Computed values

## pyrrole adsorbed on α-cristobalite SiO2(101) with 2.4 OSiMe3 and 2.4 OH per nm², coverage 0.61 per nm², intact
r²SCAN+rVV10 results
remark: not checked against measurements; one of several forms of this termination
adsorption energy, negative when adsorption is favourable: -0.63 eV

## bare HfO₂(001) (monoclinic, rearranged, 5.7 O replaced per nm², 2 F added per O removed), 1.05 nm² cell
r²SCAN+rVV10 results
mean Bader charge of added F bonded to 2 Hf: -0.75 e
average F–Hf bond length of added F bonded to 2 Hf: 2.095 Å